Simulation summary

PBE+D3(BJ) run on GeSSe [P21/m], sheet, 2 layers finished: average DOS within approximately ±0.2 eV of the Fermi level = 0.122 states/eV per atom
PBE+D3 run on TlGaSeTe [P3̄m1], sheet, 1 layer finished: average DOS within approximately ±0.2 eV of the Fermi level = 0.096 states/eV per atom
PBEsol run on TiSi [Cmmm] finished: average DOS within approximately ±0.2 eV of the Fermi level = 0.563 states/eV per atom, avg. Fermi velocity v_F = 4.613 10⁵ m/s
PBEsol run on NbMo₅ [Cmmm] finished: average DOS within approximately ±0.2 eV of the Fermi level = 0.522 states/eV per atom
LDA run on (100) Te surface [Cmmm], 4.5 Å film (remark: doubtful) finished: average DOS within approximately ±0.2 eV of the Fermi level = 0.947 states/eV per atom
PBE run on PtPdZn2 [Cmcm] finished: average DOS within approximately ±0.2 eV of the Fermi level = 0.191 states/eV per atom
r2SCAN run on (100) SrSnP surface [P4/nmm], 4.3 Å film finished: average DOS within approximately ±0.2 eV of the Fermi level = 0.312 states/eV per atom
PBEsol run on (101̄1) Pt₂Cu₃ surface [R3̄m], 4.6 Å film finished: average DOS within approximately ±0.2 eV of the Fermi level = 0.896 states/eV per atom